First-principles data

4H-SiC (space group P63mc), Ge on Si's site next to Mg on Si's site, on the hexagonal site of Si and the quasi-cubic site of Si, net spin 1 μB at charge -1 and 0 μB at charge -2 by DD-r²SCAN (remark: the pair isn't bound at some charges; such values missed their lab check) -> energy released on relaxing charge state -1 from the equilibrium geometry of charge state -2 to its own 0.35 eV, Huang-Rhys parameter for charge state -1, from the relaxed geometry of charge state -2 5.4, energy of the effective phonon mode at charge -1, 1D configuration coordinate for the -1/-2 transition 57 meV, energy released on relaxing charge state -2 from the equilibrium geometry of charge state -1 to its own 0.42 eV, Huang-Rhys parameter for charge state -2, from the relaxed geometry of charge state -1 6.0, energy of the effective phonon mode at charge -2, 1D configuration coordinate for the -1/-2 transition 63 meV
Al2Au (space group Fm-3m), substitutional silver impurity at the gold site (Ag_Au), Δμi ≤ 0 and vacancy E_f ≥ 0 as the only bounds on the rich limits, no limits from other compounds by RPBE on r²SCAN geometries (remark: not checked against measurements) -> dissolution energy of Ag from bulk Ag (Au-rich) 1.33 eV, dissolution energy of Ag from bulk Ag (Al-rich) 0.08 eV
zircon (ZrSiO4), substitutional lanthanum impurity at the zirconium site (La_Zr), charge +1, spin 1, about C1 symmetry, nucleus: Zr with 8 O at 2.05 to 2.31 Å, 2.11 Å from the atom with the most spin by PBEsol on HSE06 geometries (remark: the defect's images may have set the spin's place; the isotropic part is numerically unsure by about 3 MHz; the isotropic part lacks core polarization) -> isotropic hyperfine parameter a for zirconium-91 3.65 MHz
monoclinic HfO2, substitutional rhenium impurity at the hafnium site (Re_Hf) by HSE06 hybrid DFT (remark: spin-orbit coupling matters here, and is left out; less sure for a partly filled d or f shell; the host's gap may be too narrow) -> ε(-4/-1) − Ev 5.02 eV, Ec − ε(-4/-1) 0.70 eV
ZrO2:Ga (Pca2₁, 6.25% cation-site substitution, 1.56% of O sites vacant for charge balance), Zr30Ga2O63 SQS supercell, one configuration, matched to the polar phase's (111) plane at +1% biaxial strain, own lowest-energy orientation by r²SCAN+rVV10 (remark: not checked against measurements) -> minimum pseudocubic lattice parameter 5.064 Å, pseudocubic lattice parameter bpc, with apc ≤ bpc ≤ cpc 5.086 Å, longest edge of the pseudocubic cell 5.289 Å
Al (space group Fm-3m), randomly distributed Cu_Al substitutional defects, concentration of 12.0 per 100 host sites by DFT (PBEsol) -> root-mean-square displacement of atoms from their ideal lattice positions 0.08 Å, largest principal strain against the perfect crystal at equal volume, in any cell, uncertain by up to 2 points 1.5 %
hydroxylated bixbyite In2O3(111), with 3.4 bridging OH per nm², C atom (in C4H12NSi; bonded to 3 H and C; one of 2 alike) of the adsorbed product of the step O-H* + SiH2(NEt2)2 → O-SiH2(NEt2)* + HNEt2, coverage 0.56 per nm² by HSE06 ΔSCF on r²SCAN+rVV10 geometries (remark: its lab check passed, but had no case like this; the product may have lower forms) -> C 1s BE (vs. E_vac of the adsorbate-free surface, one-point calibration to experiment) 289.08 eV
reaction Cu(CH3N(CH2)CH2CH(CH3)O)(dmap)* → Cu(dmap)* + CH3N(CH2)CH2CH(CH3)O* on Al/Cu-terminated θ-CuAl2(101), dmap: 1-dimethylamino-2-propoxide by optB88-vdW//rev-vdW-DF2 (remark: the same calculation in rev-vdW-DF2 missed its lab check; the surface itself rearranges; no saddle was found on the path) -> E_max(proposed path) − E(adsorbed reactant) 0.00 eV
ordered In0.5Al0.5P (space group P-4m2), substitutional manganese impurity at the indium site (Mn_In) by r²SCAN with HSE06 band edges (remark: this method missed its lab check) -> highest stable charge state 1 e, minimum stable charge state -1 e
β-Si3N4(0001) terminated with 6.0 NH2 and 6.0 NH groups per nm², reaction N-Si(SiCl3)(NH2)2* + NH3 → N-Si(NH2)3* + SiHCl3 (co-reactant's ligand exchange; following N-H* + Si2Cl6 → N-Si(SiCl3)Cl2* + HCl and then N-Si(SiCl3)Cl2* + NH3 → N-Si(SiCl3)Cl(NH2)* + HCl and then N-Si(SiCl3)Cl(NH2)* + NH3 → N-Si(SiCl3)(NH2)2* + HCl; the grafted Si is bonded to one NH of the surface; SiCl3 = trichlorosilyl), in-plane supercell area of 1.50 nm² by RPBE//r²SCAN+rVV10 (remark: not checked against measurements) -> reactant adsorption energy (negative if bound) -0.07 eV, reaction energy with reactants and products at infinite separation -0.51 eV, reaction energy from isolated reactants to adsorbed products (before desorption) -0.11 eV, desorption energy of the gaseous byproduct -0.40 eV
an extra Rh atom in amorphous Ta2N, relaxed from the largest voids, mean over sites by RPBE on r²SCAN geometries (remark: not checked against measurements; a learned potential made the glass; an estimate, as the glass settled further at some sites) -> incorporation energy with respect to bulk Rh -0.50 eV
[Ti(NH2OH)(H2O)5]3+ in water, octahedral, doublet, ligand bound by 1 O on N, protonated at amine N; ligand, in any protonation state: hydroxylamine by ωB97M-V/SMD//B3LYP-D4 with no outer waters -> IAO partial charge of Ti 1.46 e, net charge on the NH2OH ligand from IAO population analysis 0.43 e, average IAO charge per water ligand 0.22 e, IAO charge on the most positive H 0.452 e, spin population on Ti 1.00
reaction Rh(C2H4)2(acac)* → Rh(C2H4)2* + acac* on Rh(111) precovered with 11.4 Al per nm², 1.57 nm² cell, acac: acetylacetonate by rev-vdW-DF2 (remark: this method missed its lab check on clean surfaces' barriers; the surface itself rearranges; it may split as it lands; the layer has a lower arrangement that the search missed; the search may have missed a lower arrangement of the layer) -> activation energy from the adsorbed reactant 0.53 eV
amorphous multicomponent oxide with In, Ga and Zn cations in a mole ratio of 3:2:1, In atom (bonded to 4 O; to 6 O without the defect; 3.59 Å from the defect) at an O vacancy holding two H (charge 0; as two H on metals; the missing O was bonded to 2 In and 2 Ga; nearest metals Ga at 1.6 Å, Ga at 1.9 Å, In at 2.9 Å, In at 3.4 Å and In at 3.5 Å) by r2SCAN meta-GGA (remark: such values missed their lab check, which had only other elements; a learned potential made the glass; includes a lasting rearrangement of the glass) -> indium-115 quadrupolar coupling C_Q 249 MHz, quadrupolar asymmetry parameter ηQ 0.25
reaction of Al(CH3)I2 with HI to form AlI3 and CH4 in the gas phase by r²SCAN-D4//ωB97X-D3(BJ) -> ΔH_rxn at 298 K -133.4 kJ/mol
HfSi2 (space group Cmcm) by r2SCAN meta-GGA (remark: not checked against measurements) -> bulk ballistic conductance per unit area along [100] at room temperature 0.365 ×10¹⁵ S/m²
the first intermediate in the aqueous cleavage of the B-O bond of BF2-OSi(OH)3 (a cluster model of borosilicate glass) by HO2⁻ (keeping its O-O bond), 3 further explicit waters, etchant at 1 mol/L, associative path; at this point: adduct by B3LYP-D4/C-PCM -> length of the B–O bond to the leaving group 1.438 Å
decomposition of surface-bound SiF2 to surface-bound SiF and fluorine adatom on Ir(100) by rev-vdW-DF2 (remark: this method missed its lab check) -> activation energy from the adsorbed reactant 0.91 eV, apparent activation energy relative to the gas-phase reactant -2.46 eV
hydroxylated hexagonal La2O3(0001), with 10.0 OH per nm², reaction O-H* + O-ZrCl3* → (O)2ZrCl2* + HCl (later ligand exchange; following O-H* + ZrCl4 → O-ZrCl3* + HCl; the grafted Zr is bonded to one O and two OH of the surface), 1.20 nm² cell by ωB97M-V//r²SCAN+rVV10 (remark: not checked against measurements; may be largely strain; other bonds change too) -> reaction energy to the separated products 2.46 eV, ΔE_rxn (adsorbed products, before desorption) 1.72 eV, desorption energy E_des (gaseous product) 0.75 eV
Si4O5N2/Si(001), Si dangling bond (backed by three Si, a model of the Pb1 centre) with Al in place of the Si near the interface, 1.1 Å from interface 2 on the Si side by HSE06 hybrid DFT (remark: one site in one model; a metastable level; this method missed its lab check) -> +2/+1 trap level above the silicon valence band edge 0.87 eV
gaseous SnH2Cl2, name: dichlorodihydridotin by binary-encounter-Bethe (BEB) theory on G0W0 levels//ωB97X-D3(BJ) (remark: this method missed its lab check) -> maximum total electron-impact ionization cross section 11.5 Å²
ordered Hf0.5Zr0.5O2 (space group Pc), aluminum-nitrogen pair (Al_Hf–N_O), polar orthorhombic phase, Hf and Zr in alternate (001) planes, charge +1, at a 3-fold site of O, C1 symmetry, local vibrational mode: the only one, mainly a stretch of O-N by r2SCAN meta-GGA (remark: its lab check passed, but had no case like this) -> harmonic frequency ω 929 cm⁻¹, harmonic LVM frequency (defect nitrogen as ¹⁵N instead of ¹⁴N) 914 cm⁻¹, harmonic vibrational frequency with ¹⁸O substituted for ¹⁶O at an O site 1.42 Å from the defect N atom 903 cm⁻¹
Mn at the coherent Cu(111)–2 ML h-BN interface, most stable interstitial site that displaces no host atom, one solute atom per 0.66 nm², matched at 1:1 surface cells, rotated by 0°, BN strained by 0.7% and 0.7% by r²SCAN+rVV10 (remark: not checked against measurements; an idealized interface, with no sites tried inside the BN) -> E_seg vs. substitutional solute in bulk Cu (E_seg < 0: segregation favored) 1.43 eV
amorphous SiO2 with 4.1 OH/nm², band of the rock of CH3 bonded to C (mixed with the C-C stretch of CH2 bonded to C and Si; wag of CH2 bonded to C and Si; the lower in wavenumber of 2 such; one mode per cell) at the reacting site before the step O-H* + O-Si(nPr)Cl2* → (O)2Si(nPr)Cl* + HCl (earlier: Si(nPr)Cl3 binds at O-H and loses Cl as HCl), in-plane cell area of 1.5 nm² by DFT (PBEsol) (remark: such values missed their lab check in r2SCAN+rVV10; one small patch, and a learned potential made the glass) -> harmonic frequency ω 1055 cm⁻¹